Crystal	System	Method	Remark	Result
pristine Cu(111)	ordered monolayer of the thiol C12H10S (R-SH → RS* + ½ H2, R = biphenyl-4-yl), molecules packed at 4.55 per nm², 2 to a cell	rev-vdW-DF2	this kind of calculation missed its lab check; without the metal adatoms that real thiolates bind; such changes were mostly too negative	overlayer-induced change in work function ΔW -1.41 eV
pristine Ag(111)	ordered monolayer of the thiol C12H10S (R-SH → RS* + ½ H2, R = biphenyl-4-yl), molecules packed at 4.63 per nm², 2 to a cell	r²SCAN+rVV10 on rev-vdW-DF2 geometries	this kind of calculation missed its lab check; without the metal adatoms that real thiolates bind; such changes were mostly too negative	overlayer-induced change in work function ΔW -0.61 eV
pristine W(110)	ordered monolayer of the amine C6H7N (R-NH2 → RNH2*, R = phenyl), molecules packed at 4.04 per nm², 2 to a cell	optB88-vdW on rev-vdW-DF2 geometries	this kind of calculation missed its lab check; such changes were mostly too negative; noisy by about 0.05 eV	overlayer-induced change in work function ΔW -2.09 eV
bare monoclinic HfO2(-111)	ordered monolayer of the thiol C11H22S (R-SH → RS* + H*, R = undec-10-enyl, H* on a surface anion), 2.29 molecules per nm², 1 per cell	optB88-vdW on rev-vdW-DF2 geometries	this kind of calculation missed its lab check; such changes were mostly too negative	vacuum level shift ΔE_vac on coating, excluding band bending -0.74 eV
pristine (100) face of TiN	ordered monolayer of the thiol C2H6S (R-SH → RS* + ½ H2, R = ethyl), molecules packed at 4.48 per nm², 2 to a cell	BEEF-vdW on rev-vdW-DF2 geometries	this kind of calculation missed its lab check; such changes were mostly too negative	overlayer-induced change in work function ΔW 1.05 eV
bare Mo(110)	ordered monolayer of the phosphonic acid C11H23O3P (R-PO(OH)2 → RPO3H* + ½ H2, R = undec-10-enyl), 4.09 molecules per nm², 2 per cell	r²SCAN+rVV10 on rev-vdW-DF2 geometries	this kind of calculation missed its lab check; such changes were mostly too negative	overlayer-induced change in work function ΔW -2.36 eV
OH-terminated α-Al2O3(0001) with a bridging OH density of 15.3 nm⁻²	ordered monolayer of the aminosilane C14H16F17NSi (O-H* + R-SiMe2(NMe2) → O-SiMe2R* + HNMe2, R = 1H,1H,2H,2H-perfluorodecyl), molecules packed at 2.04 per nm², 2 to a cell	rev-vdW-DF2	this kind of calculation missed its lab check; such changes were mostly too negative	vacuum level shift ΔE_vac on coating, excluding band bending 0.99 eV
(100)-oriented silicon (2x1 reconstruction, each dimer atom passivated by one hydrogen atom)	ordered monolayer of the alkene C12H7F17 (Si-H* + R-CH=CH2 → Si-CH2CH2R*, R = 1H,1H,2H,2H-perfluorodecyl), molecules packed at 2.26 per nm², 2 to a cell	r²SCAN+rVV10 on rev-vdW-DF2 geometries	this kind of calculation missed its lab check; such changes were mostly too negative	vacuum level shift ΔE_vac on coating, excluding band bending -0.06 eV
pristine Co(0001)	ordered monolayer of the amine C8H19N (R-NH2 → RNH2*, R = octyl), molecules packed at 5.44 per nm², 2 to a cell	r²SCAN+rVV10 on rev-vdW-DF2 geometries	this kind of calculation missed its lab check; such changes were mostly too negative	overlayer-induced change in work function ΔW -3.29 eV
bare anatase TiO2(101)	ordered monolayer of the carboxylic acid C11H5F17O2 (R-COOH → RCOO* + H*, R = 1H,1H,2H,2H-perfluorodecyl, H* on a surface anion), 2.58 molecules per nm², 1 per cell	r²SCAN+rVV10 on rev-vdW-DF2 geometries	this kind of calculation missed its lab check; such changes were mostly too negative	vacuum level shift ΔE_vac on coating, excluding band bending -0.55 eV
pristine (111) face of Cu2O	ordered monolayer of the carboxylic acid C12H24O3 (R-COOH → RCOO* + H*, R = 11-hydroxyundecyl, H* on a surface anion), molecules packed at 4.84 per nm², 3 to a cell	rev-vdW-DF2	this kind of calculation missed its lab check; such changes were mostly too negative; a non-stoichiometric surface may be more stable; not every molecule is bonded to the surface; protons moved, so the layer isn't quite the equation's product; includes a rearrangement of the surface	vacuum level shift ΔE_vac on coating, excluding band bending -1.02 eV
α-cristobalite SiO2(101) with 4.9 single silanols per nm²	ordered monolayer of the aminosilane C15H35NOSi (O-H* + R-SiMe2(NMe2) → O-SiMe2R* + HNMe2, R = 11-hydroxyundecyl), 2.45 molecules per nm², 2 per cell	optB88-vdW on rev-vdW-DF2 geometries	this kind of calculation missed its lab check; such changes were mostly too negative	vacuum level shift ΔE_vac on coating, excluding band bending -0.53 eV
bare m-ZrO2(-111) surface	ordered monolayer of the thiol C11H24S (R-SH → RS* + H*, R = undecyl, H* on a surface anion), molecules packed at 4.51 per nm², 2 to a cell	optB88-vdW on rev-vdW-DF2 geometries	this kind of calculation missed its lab check; such changes were mostly too negative; protons moved, so the layer isn't quite the equation's product	vacuum level shift ΔE_vac on coating, excluding band bending -0.66 eV
pristine Ru(0001)	ordered monolayer of the phosphonic acid C11H25O3P (R-PO(OH)2 → RPO3H* + ½ H2, R = undecyl), molecules packed at 3.17 per nm², 1 to a cell	rev-vdW-DF2	this kind of calculation missed its lab check; such changes were mostly too negative	overlayer-induced change in work function ΔW -2.26 eV
bare m-WO3(001) surface	ordered monolayer of the carboxylic acid C11H5F17O2 (R-COOH → RCOO* + H*, R = 1H,1H,2H,2H-perfluorodecyl, H* on a surface anion), molecules packed at 1.84 per nm², 1 to a cell	optB88-vdW on rev-vdW-DF2 geometries	this kind of calculation missed its lab check; such changes were mostly too negative; protons moved, so the layer isn't quite the equation's product	vacuum level shift ΔE_vac on coating, excluding band bending -1.02 eV
bare wurtzite ZnO(10-10)	ordered monolayer of the phosphonic acid C7H9O3P (R-PO(OH)2 → RPO3H* + H*, R = benzyl, H* on a surface anion), molecules packed at 3.98 per nm², 2 to a cell	optB88-vdW on rev-vdW-DF2 geometries	this kind of calculation missed its lab check; such changes were mostly too negative; protons moved, so the layer isn't quite the equation's product	vacuum level shift ΔE_vac on coating, excluding band bending -0.04 eV
pristine Rh(111)	ordered monolayer of the thiol C8H18S (R-SH → RS* + ½ H2, R = octyl), molecules packed at 5.36 per nm², 1 to a cell	rev-vdW-DF2	this kind of calculation missed its lab check; such changes were mostly too negative	overlayer-induced change in work function ΔW -2.00 eV
pristine Au(111)	ordered monolayer of the thiol C10H5F17S (R-SH → RS* + ½ H2, R = 1H,1H,2H,2H-perfluorodecyl), molecules packed at 2.29 per nm², 1 to a cell	BEEF-vdW on rev-vdW-DF2 geometries	this kind of calculation missed its lab check; without the metal adatoms that real thiolates bind; such changes were mostly too negative; without the herringbone reconstruction	overlayer-induced change in work function ΔW -0.05 eV